| crystal | space group | theory | remark | formation energy [eV atom⁻¹] |
|---|---|---|---|---|
| Sn₂TiS₆ | R3̄, No. 148 | MACE-MPA-0 (machine-learned potential) | doubtful: it includes the strain energy of another functional's geometry | -0.6 |